Compound; Symmetry; System; Theory; Remark; Isotropic ²⁹Si hyperfine coupling a [MHz]; Axial ²⁹Si hyperfine coupling b (A∥ = a + 2b) [MHz]
4H-SiC; P63mc; Cl on C's site next to Ga on Si's site, 4H polytype, charge +1, spin 1/2, on the hexagonal site of C and the hexagonal site of Si, about Cs symmetry, nucleus: Si with 3 C at 1.83 Å, 1 Cl at 2.47 Å and 3 Si at 2.62 to 2.63 Å, with the most spin; DD-PBE0 on HSE06 geometries; the isotropic part lacks core polarization; -102; -43.9
silicon-I; -; substitutional S atom adjacent to a substitutional Te atom, charge +1, spin 1/2, about Cs symmetry, nucleus: Si with 1 S at 2.29 Å and 3 Si at 2.33 to 2.36 Å, 3.97 Å from the atom with the most spin; PBEsol on HSE06 geometries; "probably depends on the cell's size; sensitive to the k-mesh; the isotropic part lacks core polarization"; -12.1; -6.00
zinc-blende SiGe; F-43m; Ag on Si's site, an ordered alloy, charge -2, spin 1/2, about C1 symmetry, nucleus: Si with 4 Ge at 2.39 to 2.41 Å, 2.39 Å from the atom with the most spin; r2SCAN on HSE06 geometries; the isotropic part lacks core polarization; -13.2; -2.89
α-quartz SiO2; P3221; Ga on Si's site next to Ge on Si's site, charge 0, spin 1/2, about C1 symmetry, nucleus: Si with 4 O at 1.60 to 1.62 Å, 3.62 Å from the atom with the most spin; DD-PBE0 on HSE06 geometries; "HSE06, which gave the structure, may spread the hole too far; the isotropic part lacks core polarization"; 1.05; -0.32
Si2N2O; Cmc21; Mn on Si's site, charge 0, spin 3/2, about C1 symmetry, nucleus: Si with 1 O at 1.62 Å and 3 N at 1.70 to 1.73 Å, 3.02 Å from the atom with the most spin; HSE06 hybrid DFT; the isotropic part lacks core polarization; -6.66; -0.75